{"compound": "(101)-oriented alpha-cristobalite SiO2 with a silanol number of 4.9 OH/nm2 (all single silanols)", "system": "reaction O-Al(OiPr)2* + H2O → O-Al(OH)(OiPr)* + iPrOH (co-reactant's ligand exchange; following O-H* + Al(OiPr)3 → O-Al(OiPr)2* + iPrOH; the grafted Al is bonded to one O and one OH of the surface), 1.63 nm² cell", "method": "HSE06-D3(BJ)//r²SCAN+rVV10 with a ωB97M-V cluster correction", "remark": "not checked against measurements", "reactant adsorption energy (negative if bound) [eV]": -0.95, "energy of the separated products relative to the separated reactants [eV]": 1.18, "E(adsorbed products before desorption) − E(separated reactants) [eV]": -0.80, "desorption energy of the gas-phase product [eV]": 1.98}